crystal  space group  case  functional  remark  result
VNiZn  Pmmn, #59  -  r2SCAN+SOC  -  MAE per unit volume 0.015 MJ/m³; magnetic anisotropy energy (MAE) 0.0034 meV per magnetic atom
orthorhombic RuB2(110) on a tetragonal Pb2ZrTiO6(100) [perovskite (110)] substrate  -  -  r2SCAN+rVV10  -  interface dipole barrier 2.01 eV
ZnInGaO4  Cmcm, #63  substitutional Al impurity at the Zn site, at the chemical potential limit most favorable to the defect  r2SCAN with HSE06 band edges  further charges may be stable  formation energy (charge 0, Fermi level at VBM) 0.66 eV
CaH2P2O7  C2/c, #15  H self-interstitial  hybrid DFT (HSE06)  -  (-/+) charge transition level above the VBM 4.45 eV; (-/+) charge transition level below the CBM 3.25 eV
Ag3AuSeS  I213, #199  Mössbauer signal from 197Au nuclei  DFT (r2SCAN)  -  quadrupole splitting ΔE_Q of Au -4.56 mm/s; main component V_zz of the EFG tensor at Au -43.0 ×10²¹ V/m²; (V_xx − V_yy)/V_zz at the Au site 0.00
IrSe2Br12  C2/m, #12  -  r2SCAN+rVV10  -  absolute value of the spin moment μ_S at the Ir site (SOC included) 0.04 μ_B; total spin magnetic moment with spin-orbit coupling 0.10 μB per formula unit
Cr2AsO6  P42/mnm  -  hybrid DFT (HSE06)  -  calculated band gap 1.03 eV
Ir2Pt  I4/mmm  193Ir Mössbauer spectrum  DFT (r2SCAN)  -  quadrupole splitting ΔE_Q of Ir -0.22 mm/s; main component V_zz of the EFG tensor at Ir -1.40 ×10²¹ V/m²; (V_xx − V_yy)/V_zz at the Ir site 0.00
Mn5Si3O12  I41/a, #88  -  r2SCAN+U  -  magnetic ordering temperature in the mean-field approximation 44 K
FePdAu2  P4/mmm, #123  -  DFT (r2SCAN)  -  main component V_zz of the EFG tensor at Au -0.63 ×10²¹ V/m²; (V_xx − V_yy)/V_zz at the Au site 0.00; Au quadrupolar coupling magnitude 8.39 MHz; highest pure quadrupole resonance frequency of gold 4.20 MHz
LaTeCl  P4/nmm, #129  -  HSE06+SOC  -  σ_a/τ (undoped, 600 K) 0.00084 ×10¹⁸ per Ω m s; σ_a/τ (undoped, 900 K) 0.028 ×10¹⁸ per Ω m s; c-axis electrical conductivity per relaxation time σ/τ of the undoped material at 600 K 0.00033 ×10¹⁸ per Ω m s; c-axis electrical conductivity per relaxation time σ/τ of the undoped material at 900 K 0.011 ×10¹⁸ per Ω m s
beta-Ga2Se3  Cc, #9  -  DFT (r2SCAN)  -  Ga RMS displacement per axis at 298 K 0.105 Å; Se RMS displacement per axis at 298 K 0.107 Å
GaGeS  R-3m, #166  -  HSE06+SOC  -  σ_a/τ (undoped, 300 K) 4.3e-06 ×10¹⁸ per Ω m s; c-axis electrical conductivity per relaxation time σ/τ of the undoped material at 300 K 2e-06 ×10¹⁸ per Ω m s
NiAuF6  C2/c, #15  -  r2SCAN+U  -  main component V_zz of the EFG tensor at Au -28.5 ×10²¹ V/m²; (V_xx − V_yy)/V_zz at the Au site 0.02
amorphous La2O3/BaO-doped Al2O3 (9.5 mol% La2O3 and 9.5 mol% BaO)  -  -  r2SCAN+U with HSE06's shift  a learned potential made the glass  calculated optical band gap (Tauc) 5.841 eV; n at 633 nm 1.717
Sc2FeCo2  Immm, #71  -  r2SCAN+SOC  -  MAE per unit volume 0.84 MJ/m³; magnetic anisotropy energy (MAE) 0.14 meV per magnetic atom
KPu2S6  Immm, #71  -  hybrid DFT (HSE06)  -  calculated band gap 0.29 eV
Sr3ZnPdO6  R-3c, #167  O vacancy  r2SCAN with HSE06 band edges  -  (2-/-) charge transition level above the VBM 3.15 eV; (2-/-) charge transition level below the CBM 0.68 eV
Tl2HgNpBr8  P2/m, #10  -  r2SCAN+U  -  (V_xx − V_yy)/V_zz at the Tl site 0.15; main component V_zz of the EFG tensor at Hg -49.8 ×10²¹ V/m²; (V_xx − V_yy)/V_zz at the Hg site 0.17; Hg quadrupolar coupling magnitude 466 MHz; highest pure quadrupole resonance frequency of mercury 234 MHz
Ca3Ir2Zn3  Pnma  193Ir Mössbauer spectrum  DFT (r2SCAN)  -  quadrupole splitting ΔE_Q of Ir 1.82 mm/s; main component V_zz of the EFG tensor at Ir 10.2 ×10²¹ V/m²; (V_xx − V_yy)/V_zz at the Ir site 0.98
Ba2AgAuZn  P21/m, #11  -  DFT (r2SCAN)  -  (V_xx − V_yy)/V_zz at the Ag site 0.29; main component V_zz of the EFG tensor at Au 24.7 ×10²¹ V/m²; (V_xx − V_yy)/V_zz at the Au site 0.56; Au quadrupolar coupling magnitude 326 MHz; highest pure quadrupole resonance frequency of gold 172 MHz
C2/c Bi2Se3O10(100) on I41/a BaWO4(112)  -  -  r2SCAN+rVV10 with HSE06 band edges  this method missed its lab check  VBO (Bi2Se3O10 relative to BaWO4) 0.28 eV; CBO (Bi2Se3O10 relative to BaWO4) -1.49 eV
PtS2  R-3m, #166  -  r2SCAN+rVV10 shifted to the HSE06 gap  -  direct optical absorption coefficient α at λ = 589 nm 7.1 per μm
P4/nmm Bi2OS2(001) on Cmc21 SrBi2Ta2O9(100)  -  -  r2SCAN+rVV10 with HSE06 band edges  -  VBO (Bi2OS2 relative to SrBi2Ta2O9) 2.41 eV; CBO (Bi2OS2 relative to SrBi2Ta2O9) -0.67 eV